Simulation summary

| formula | space group | case | functional | average volume per atom [Å^3/atom] |
|---|---|---|---|---|
| tetragonal ZrFe2BaO6 | P4/mmm | - | PET-OMat-S (machine-learned potential) | 12.1 |
| Mg2GeSiN4 | I-4 | at 2.5 GPa | PBE | 11.3 |
| VOs2Al | Fm-3m | - | PBE | 13.6 |
| cubic Sn3SiC4 | P-43m | +0.8% biaxial strain parallel to (001) | LAK | 14.9 |